Calculated properties

With PBE0-D3(BJ)//ωB97X-D3(BJ), we obtain for gaseous Ta(O)H(OiPr)2 (name: hydridodiisopropoxooxotantalum) (remark: not checked against measurements) a vertical ionization energy of 9.90 eV and an adiabatic ionization energy (the cation is rearranged) of 7.15 eV. With r2SCAN, we obtain for the Ni vacancy on Al/Ni-terminated D513 Ni2Al3(11-20) (ideal cut) (remark: this method missed its lab check on pure metals' adatoms; a lower path may exist; this ideal face wouldn't be stable in equilibrium) a migration barrier (along [001]) of 2.04 eV and an activation energy of diffusion, formation plus migration (along [001], stoichiometric crystal at 300 °C) of 2.29 eV. Calculations on the 180° domain wall on the (100) plane in tetragonal PbTiO3 (εxx = εyy = +2%, polar axis along z) with r2SCAN (remark: not checked against measurements) yield a change in polarization across the wall of 201.6 μC/cm². Calculations on a defect pair of a substitutional boron impurity at the silicon site and hydrogen at an interstitial site in β-Si3N4 (total magnetic moment 0 μB for q = 0 and 1 μB for q = -1, metastable configuration at q = -1) with DD-r²SCAN (remark: it has rearranged away from the named sites; one charge is never the lowest (negative U)) yield a mass-weighted displacement ΔQ between the charge states (0/-1) of 1.76 amu^½ Å and a largest displacement of an atom between the charge states (0/-1) of 0.86 Å. With PBE0-D3(BJ)//ωB97X-D3(BJ), we obtain for H-atom loss on electron ionization of gaseous AsH2(NCO) (products: AsH(NCO)⁺ + H + 2 e⁻) (remark: not checked against measurements) a thermochemical threshold energy at 0 K of 11.44 eV. Calculations on the reaction Si-Si + HF → Si-F + H-Si of one molecule with one Si-Si bond in SiOₓ (amorphous, x = 1.75, cell formula Si40O70) (at a 2.32 Å bond chosen as representative, where the Si under attack is bound to 3 O and 1 Si and the departing Si to 3 O and 1 Si, the latter's back bonds at 104°, 114° and 115° to the bond) with r²SCAN+rVV10 (remark: this method missed its lab check on reaction energies; the glass is a bond-switching model) yield a reaction energy (from the free gas and the empty glass, negative if favourable) of -0.95 eV. Calculations on the gas-phase reaction W(OEt)6 + NH3 → W(NH2)(OEt)5 + EtOH with PBE0-D3(BJ) (remark: not checked against measurements; the barrier from the reactants' complex may be much higher) yield an activation enthalpy at 298 K (one step, from separated reactants) of 101.4 kJ/mol and an activation entropy at 298 K and 1 bar (one step, from separated reactants) of -173 J/(mol K). With CCSD(T)//ωB97X-D3(BJ), we obtain for the gas-phase dissociation Hf(NH3) → Hf + NH3 (remark: not checked against measurements; an atom's spin-orbit lowering may be too small) a bond dissociation energy at 0 K of 0.57 eV. With rev-vdW-DF2, we obtain for the atomic F adsorbate on the IrAl (110) facet terminated by both Al and Ir (2.0 × 10¹⁴ F atoms/cm², lowest-energy position) (remark: has an imaginary mode, so a lower structure may lie near) a largest displacement of a host atom of 0.49 Å and a strain energy of the host lattice of 0.33 eV. Calculations on gaseous CoF2Cl⁺ (sextet, cation of: chlorodifluorocobalt) with PBE0-D3(BJ)//ωB97X-D3(BJ) (remark: the quartet is spin-contaminated, so the true gap may differ much; a ground state's spin is unsure) yield an electronic energy of the quartet relative to the sextet of 0.06 eV. With LDA, we obtain for an anatase cell of 8 TiO2 units with 1 In and 1 Ta occupying Ti positions (lowest-energy configuration found, relaxed to zero stress, space group P-42m, parent anatase axes with a ≤ b) (remark: not checked against measurements; its symmetry isn't settled) a lattice constant a of 3.778 Å, a lattice constant b of 3.778 Å, a lattice constant c of 9.800 Å and a volume per formula unit of 34.97 Å³. With harmonic transition-state theory on rev-vdW-DF2, we obtain for the elementary step *Al(N(CH3)2)2F → *Al(N(CH3)2)F + *N(CH3)2 over the Al–Rh-terminated RhAl (110) facet (remark: this method missed its lab check on barriers) a log10 of the forward rate constant in s⁻¹ (200 °C) of 6.4, a log10 of the forward rate constant in s⁻¹ (300 °C) of 7.7, a log10 of the forward rate constant in s⁻¹ (400 °C) of 8.5, a log10 of the backward rate constant in s⁻¹ (300 °C, per site at unit coverages) of 8.5 and a log10 of the reaction probability per collision from the gas (300 °C) of 0.0. With r2SCAN, we obtain for zirconium-doped SnO2 (space group P42/mnm) with 4.17% of the tin substituted (1.1×10²¹ dopant atoms/cm³) (neutral dopants in a periodic supercell, undoped r2SCAN lattice parameters, without SOC) (remark: not checked against measurements) a number of free carriers per dopant in the host's bands of 0.00. With G0W0 from r²SCAN + r²SCAN relaxation energies, we obtain for a substitutional tungsten impurity at the gallium site in 3C-GaP (remark: spin-orbit coupling matters here, and is left out; less sure for a partly filled d or f shell; not converged with the cell's size; not checked against measurements) a transition level above valence band (0/-1) of 1.64 eV. Calculations on titanium at an interstitial site in monoclinic HfO2 (charge -1, spin 1/2, about C1 symmetry, nucleus: Hf with 7 O at 2.10 to 2.30 Å and 1 Ti at 2.51 Å, 2.51 Å from the atom with the most spin) with DD-PBE0 on HSE06 geometries yield a net spin on the atom (in its Voronoi cell) of 0.070 electrons. With ωB97X-D3(BJ), we obtain for gaseous Ge(NH2)2 (name: diamidogermanium) a Hirshfeld charge on the Ge atom of 0.24 e and a Hirshfeld charge on each amido ligand of -0.12 e.